When an O atom (bonded to 3 In and 1 Zn; 3.86 Å from the defect) at an O vacancy holding one H (charge +1; as H on metal; the missing O was bonded to 4 In and 1 Zn; nearest metals Zn at 1.9 Å, In at 2.4 Å, In at 2.6 Å, In at 2.8 Å and In at 2.8 Å) in amorphous In-Zn oxide (In:Zn = 5:1) is calculated with HSE06 on r²SCAN geometries (remark: such values missed their lab check; a learned potential made the glass), the ¹⁷O QCC (C_Q) is -1.78 MHz.